formula  symmetry  functional  result
PdRu  R-3m  r2SCAN  net magnetic moment μ 0.00 μB/atom
Bi5LaO9  Cm  HSE06  computed minimum vertical gap between the valence and conduction bands 2.13 eV; computed fundamental gap including spin–orbit effects 2.06 eV
Hg3In2O12Te2  Pn-3  HSE06  computed electronic band gap 1.32 eV
Bi6C6CsGa3Hf12  P-62m  r²SCAN+rVV10  average volume per atom 21.6 Å^3/atom
PbPt3Sb2  Cmcm  r2SCAN  ΔEf -0.39 eV/atom
CuPuOS  P4/nmm  HSE06  computed electronic band gap 1.45 eV
AlGaO6SiSr  P21/c  r2SCAN  shear modulus 73 GPa; elastic modulus (E) 187 GPa
Cu5Nb4O12  C2/m  r2SCAN  computed minimum vertical gap between the valence and conduction bands 0.31 eV